NO adsorbate on a hydroxylated monoclinic HfO2(001) surface with a bridging OH coverage of 7.6 per nm², coverage 0.95 per nm², intact
functional: HSE06-D3//r2SCAN+rVV10
remark: not checked against measurements
Ead (negative values indicate attraction to the surface): -0.34 eV

As_2O≡Ga• near Al2O3 on cation-terminated In0.5Ga0.5As(001), 0.5 Å into the In0.5Ga0.5As from interface 2, the lower cation-terminated (001) face of In0.5Ga0.5As against Al2O3, total charge 0, reaction: Ga-Cl + H2O → Ga-OH + HCl
functional: r2SCAN + transition-state theory with a kT/h prefactor
remark: one path at one site in one model; not checked against measurements
lg(kf/s⁻¹), ZPE-corrected, at 125 °C: -6.3
lg(kf/s⁻¹), ZPE-corrected, at 400 °C: 1.8